| Formula | Symmetry | Theory | R2SCAN gap with the coupling [eV] | expt. |
|---|---|---|---|---|
| Pb2FeC6N6 | P-3 | r2SCAN+SOC | 3.28 | - |
| C4H4Ag2O4S | P21/c | r2SCAN+SOC | 2.77 | - |
| C11H9AgCl4N2O2 | P21 | r2SCAN+SOC | 2.51 | - |
| TaCs2F7 | C2/c | r2SCAN+SOC | 6.11 | - |
| HgC3NH4Cl2 | P-1 | r2SCAN+SOC | 2.87 | - |
| Li2Sr4Cd3P6 | Cmcm | r2SCAN+SOC | 0.98 | - |
| GeIrTe | P21/c | r2SCAN+SOC | 0.94 | - |
| (NH4)4P4S8·2H2O | Pbam | r2SCAN+SOC | 2.92 | - |
| C14H12BrNO4 | C2 | r2SCAN+SOC | 3.73 | - |
| Na2SeI6 | R-3 | r2SCAN+SOC | 1.58 | - |
| LaSbO4 | I41/a | r2SCAN+SOC | 3.49 | - |
| C10H8N2S2 | P21/c | r2SCAN+SOC | 2.96 | - |
| 6H-CdI2 | P3m1 | r2SCAN+SOC | 2.40 | CdI2 (hexagonal): band gap = 3.47 eV |
| ZnCdNa4Si4O12 | C2 | r2SCAN+SOC | 4.10 | - |
| Rb4MgCdSn2 | C2/m | r2SCAN+SOC | 0.40 | - |
| Sr3GeS4 | Pmmm | r2SCAN+SOC | 1.80 | - |
| NaIO3 | P63 | r2SCAN+SOC | 4.43 | - |
| WO3 | P63/mcm | r2SCAN+SOC | 1.48 | WO3 (phase not stated): band gap = 2.8 eV (indirect, approximate) |
| C12H12CdN4O5S | P-1 | r2SCAN+SOC | 3.04 | - |
| Sr2H4F13P | P4122 | r2SCAN+SOC | 8.55 | - |
| La3AgO6 | P2/m | r2SCAN+SOC | 1.42 | - |
| Ca3Be6B5O16F | P63/m | r2SCAN+SOC | 6.47 | - |
| SnCs2Br2Cl2 | I4/mmm | r2SCAN+SOC | 1.45 | - |
| CsHgRhCl6 | P312 | r2SCAN+SOC | 2.27 | - |